Computed values

formula; method; remark; defect segregation energy with respect to bulk NiSi (negative = bound) [eV]
diffusion of the interstitial N along the (101) twin boundary in MnP-type NiSi; PBEsol; "not checked against measurements; some host atoms leave their sites in the lowest form"; -1.54